Computed values

Calculations on the (112̄0) face of rhombohedral CuIrSrZn (R3m) (10.7-Å-thick slab) with r²SCAN+SOC yield an electronic density of states near the Fermi level (within about 0.2 eV) of 0.444 states/eV per atom.
With BEEF-vdW, we obtain for orthorhombic Cr₅Pt₃ (Cmmm) an electronic density of states near the Fermi level (within about 0.4 eV) of 1.341 states/eV per atom, a spin polarization near the Fermi level of 2.88 % and a largest atomic spin magnetic moment of 0.123 μ_B.
Calculations on the (001) face of tetragonal Mg₂PdSn₂ (I4₁/amd) (9.8-Å-thick slab) with r2SCAN yield a workfunction of 4.0 eV.
Calculations on aluminum substituting for germanium (next to 1 Si and 3 Sn) in rhombohedral Ge₂Si₅Sn₇ (R3m) (1 of 6 replaced) with PBEsol yield an electronic density of states near the Fermi level (within about 0.4 eV) of 0.129 states/eV per atom.